Simulation summary

Q: What does r²SCANh give for Ca₂Sn₂OsO₄(SO₄)₅ [P1]?
A: The volume is 15 Å³ per atom.

Task: estimate the r2SCAN meta-GGA result for V₃Ni₁₀Al [C2/m].
Answer: volume 11 Å³ per atom

Task: estimate the r²SCANh result for CaSiP₂ [Fdd2].
Answer: net moment 0.0 μB per atom

Q: What does r2SCAN meta-GGA give for SnGe₂(101̄1) surface [P3̄m1]?
A: The work function is 4.9 eV.

Task: estimate the r²SCAN+rVV10 result for NdAl₃C₃(101̄4) surface [R3m] (remark: may be polar).
Answer: surface energy 1.7 J/m²

Q: What does r²SCAN0 give for Sr₈Ca₇AuO₁₆ [C2/m]?
A: The computed band gap is 2.7 eV.

Task: estimate the r2SCAN meta-GGA result for CaTiGe [P4/nmm].
Answer: energy of formation -0.6 eV per atom

Q: What does RPBE give for Mo₁₅S₁₉(101̄0) surface [P6₃/m]?
A: The adsorption energy of H by RPBE is 0.11 eV, the adsorption energy of OH by RPBE is -0.18 eV and the adsorption energy of H less that of OH by RPBE is 0.29 eV.

Task: estimate the r²SCAN+rVV10 result for Na₆BiS₂(0001) surface [P3̄m1].
Answer: surface energy 0.3 J/m²

Q: What does r2SCAN meta-GGA give for TaO(AsO₄) [Pca2₁]?
A: The volume is 15 Å³ per atom.

Q: What does r²SCAN+rVV10 give for BiSc₅Te₄ [Immm]?
A: The bulk modulus is 69 GPa.

Q: What does r²SCAN+U give for Ba₃NiO₄ [R3̄]?
A: The energy of formation is -2.4 eV per atom.

Task: estimate the r2SCAN meta-GGA result for Mg₄Co₂Rh₅P₆ [I4/mmm].
Answer: net moment 0.0 μB per atom

Task: estimate the r2SCAN meta-GGA result for Mn₅Fe [Cmmm].
Answer: density 6.74 g/cm³, energy above competing phases 38 meV/atom, cohesive energy 3.43 eV/atom and states at Fermi level 0.50 per eV per atom

Q: What does r2SCAN meta-GGA give for Zn₂Sn₅Te₈(0001) surface [R3̄m]?
A: The work function is 6.0 eV.

Q: What does HSE06 hybrid DFT give for Ag2ZnSnS4 [I-4]?
A: The computed least direct gap is 1.64 eV.

Task: estimate the r2SCAN meta-GGA result for B2 CoGa [Pm-3m].
Answer: shear modulus 93 GPa and Young's modulus 238 GPa

Task: estimate the r²SCAN+rVV10 result for LuAcS₃ [Cmcm].
Answer: shear modulus 41 GPa and Young's modulus 106 GPa

Q: What does RPBE give for MnCo [P4/nmm] (remark: on (001))?
A: The potential of zero charge in RPBE is -1.43 V and the double layer's capacitance in RPBE is 20.0 μF/cm².

Task: estimate the r2SCAN meta-GGA result for Fe₂Ga₃(112̄0) surface [P3̄m1].
Answer: adsorption energy of H by r2SCAN -0.35 eV, adsorption energy of O by r2SCAN -0.28 eV and adsorption energy of H less that of O by r2SCAN -0.07 eV

Task: estimate the vdW-DF-cx result for SiNF [P3̄m1].
Answer: computed band gap 2.8 eV

Q: What does r²SCAN+rVV10 give for InCrNbO7 [P-3]?
A: The shear modulus is 28 GPa and the Young's modulus is 71 GPa.

Task: estimate the r2SCAN meta-GGA result for Pd₁₁Ag₂₄Po [Cm].
Answer: net moment 0.0 μB per atom

Task: estimate the r2SCAN meta-GGA result for CaCoGe [P4/nmm].
Answer: density 4.98 g/cm³, cohesive energy 3.99 eV/atom and states at Fermi level 0.456 per eV per atom

Task: estimate the r²SCAN+rVV10 result for chalcopyrite-type CuPN₂.
Answer: computed least direct gap 2.35 eV

Q: What does r²SCAN+U give for NiGeO3 [R-3]?
A: The largest atomic moment is 1.70 μB, the magnetisation is 0.00 T and the lead of parallel spins over the best other order is -3 meV per magnetic atom.

Q: What does r2SCAN meta-GGA give for GaNb₇O₁₂ [R3]?
A: The energy of formation is -2.5 eV per atom.

Q: What does r²SCAN+U give for AgPd₇O₁₂ [P2/m]?
A: The net moment is 0.0 μB per atom.

Q: What does r2SCAN meta-GGA give for Nb₂CrBC₂ [Cmcm]?
A: The net moment is 0.0 μB per atom.

Task: estimate the r2SCAN meta-GGA result for R-niobia(111) surface [C2/m].
Answer: surface energy 0.8 J/m²

Task: estimate the r2SCAN meta-GGA result for LiIrAl₂(111) surface [Fm3̄m] (different surface termination).
Answer: surface energy 1.4 J/m²

Task: estimate the r2SCAN meta-GGA result for HfGeSi(021) surface [Cmcm] (slab: large).
Answer: adsorption energy of H by r2SCAN -0.09 eV